Simulation summary

[optB88-vdW] cubic Mo4ScTa (F-43m, cubic): E_f = -0.03 eV per atom
[vdW-DF3-opt2] InGa3As4 (Pmm2), +1% biaxial strain in the (010) plane: strain energy per atom = 1.824 meV atom⁻¹, ⟨σ∥⟩ (tension positive) = 1.200 GPa
[DFT (LDA)] rhombohedral NaRhSe2 (R-3m, rhombohedral): E_f = -0.70 eV per atom
[DFT-r2SCAN] tetragonal AlMnSi (P42/mmc, tetragonal) (remark: doubtful): bulk modulus = 117 GPa
[DFT-PBEsol] Cd3Zn2Te5 (I-4m2): volume per atom = 31.6 Å³ per atom
[HSE06+BSE] tetragonal lanthanum arsenate (I41/amd, tetragonal), in the unit cell of LaVO4 (remark: doubtful): binding energy of the first direct exciton = 0.894 eV, n(589 nm) with excitonic effects = 1.890
[SOGGA] orthorhombic Cu4InLa (Cmmm, orthorhombic): E_f = -0.19 eV per atom
[DFT-r2SCAN] W3Ta2C5 (P-6m2): volumetric mass density = 14.95 g cm⁻³, avg. NN distance rNN = 2.206 Å, a-axis lattice constant = 2.958 Å, lattice parameter c = 14.26 Å, average distance from the Ta site to its 6 nearest neighbors = 2.266 Å
[DFT-HSE06] Ga3NSb2 (Cm): calculated electronic band gap = 0.00 eV
[DFT-r2SCAN] monoclinic Ag2La2S5SeSr2 (Cm, monoclinic): volume per atom = 25.7 Å³ per atom
[HSEsol+SOC] MgCuGa (P-62m), on the lattice of MgCuAl: calculated electronic band gap = 0.00 eV
[DFT-HSE06] orthorhombic GeLuNO2 (Imma, orthorhombic): calculated electronic band gap = 2.90 eV